{"formula": "Sr2YTaO6", "sg": "I4/m", "xc": "r2SCAN+rVV10", "ΔHf [eV/atom]": -3.51}
{"formula": "Cs₃BP₂", "sg": "#15", "xc": "r2SCAN meta-GGA", "ΔHf [eV/atom]": -0.58}
{"formula": "Pb₃As₂", "sg": "#166", "xc": "r2SCAN meta-GGA", "ΔHf [eV/atom]": -0.11}
{"formula": "A15 GaNb₃", "xc": "r2SCAN meta-GGA", "ΔHf [eV/atom]": -0.24}
{"formula": "Al₃Nb₁₂Ta", "sg": "#47", "xc": "r2SCAN meta-GGA", "ΔHf [eV/atom]": -0.19}
{"formula": "Bi₂TiH", "sg": "#160", "xc": "r2SCAN meta-GGA", "ΔHf [eV/atom]": -0.19}
{"formula": "Ti₄LaSe₈", "sg": "#166", "xc": "r2SCAN meta-GGA", "ΔHf [eV/atom]": -1.51}
{"formula": "BiAsO4", "sg": "P21/c", "xc": "r2SCAN meta-GGA", "ΔHf [eV/atom]": -1.42, "experiment": "BiAsO4 (phase not stated): formation enthalpy -795.21 kJ/mol (298.15 K)"}
{"formula": "OsRb₂O₅", "sg": "#107", "xc": "r2SCAN meta-GGA", "ΔHf [eV/atom]": -1.47}
{"formula": "K₂GeP₂", "sg": "#72", "xc": "r2SCAN+rVV10", "ΔHf [eV/atom]": -0.49}
{"formula": "Ti4AgIn", "sg": "P4/mmm", "xc": "r2SCAN meta-GGA", "ΔHf [eV/atom]": -0.12}
{"formula": "Ni₄LuAs₂", "sg": "#136", "xc": "r2SCAN meta-GGA", "ΔHf [eV/atom]": -0.62}
{"formula": "Ru₃Sc₅", "sg": "#193", "xc": "DFT (PBEsol)", "ΔHf [eV/atom]": -0.41}
{"formula": "YAB (YAl₃B₄O₁₂)", "xc": "r2SCANh", "ΔHf [eV/atom]": -3.11}
{"formula": "LuPdGa", "sg": "Pnma", "xc": "r2SCAN meta-GGA", "ΔHf [eV/atom]": -0.92}
{"formula": "ReBaN₃", "sg": "#15", "xc": "r2SCAN meta-GGA", "ΔHf [eV/atom]": -0.68}